Simulation summary

CoPtNiSi3 in Pmm2 / PBEsol / cell volume per atom: 13.4 A^3/atom
C2I4O2Pt2 in C2/c, -2.25% biaxial strain in the (001) plane, other dimensions held / rVV10 / reciprocal of the direction-averaged inverse hole effective mass: 1.775 m_e / E_strain: 2.597 meV per atom / average in-plane normal stress (+ tensile, − compressive): -0.709 GPa